Task: estimate the rev-vdW-DF2 result for Ge₂S₅Sb₂ (space group P3̄m1).
Answer: theoretical VBM–CBM gap 0.4 eV

Task: estimate the GGA-PBE result for the AgLiSe (1 0 0) surface (space group P2₁) (film 12.3 angstroms in thickness).
Answer: conduction band minimum below the vacuum level 3.6 eV

Task: estimate the DFT-LDA result for CuAu-ordered In₀.₅Ga₀.₅Sb (space group P4̄m2) (remark: doubtful: the k-mesh, or the interpolation on it, may be too coarse).
Answer: G_Hill 21.26 GPa, E_Hill 56.01 GPa, ν (Hill average) 0.317, v_L (polycrystal) 3.716 km/s, v_t (polycrystal) 1.923 km/s and θ_D from elastic constants 204.2 K

Q: What does GGA-PBEsol give for As₆BGa₅ (space group P3m1)?
A: The length of lattice vector a is 3.927 angstrom and the c is 19.30 angstrom.

Q: What does GGA-PBE give for O₄TaV (space group I4₁md) (remark: doubtful: it includes the strain energy of another functional's geometry)?
A: The formation energy from the elements is -2.7 eV atom⁻¹.

Task: estimate the GGA-PBE result for HfIn (space group Pnma).
Answer: average DOS within approximately ±0.2 eV of the Fermi level 0.599 states/eV per atom

Task: estimate the GGA-PBEsol result for Co at the Ni position (Co_Ni) in CrB-type nickel monoboride (1 in every 12 substituted).
Answer: energy of substitution -0.4 eV

Task: estimate the GGA-PBEsol result for ordered Mg₀.₅Zn₀.₅Sn₀.₅Ge₀.₅O₃ (space group R3).
Answer: density 5.878 g/cm3, average nearest-neighbour interatomic distance 1.954 angstrom, length of lattice vector a 5.153 angstrom, c 13.89 angstrom, average bond length from Ge to its 6 closest atoms 1.932 angstrom and average bond length from Sn to its 6 closest atoms 2.073 angstrom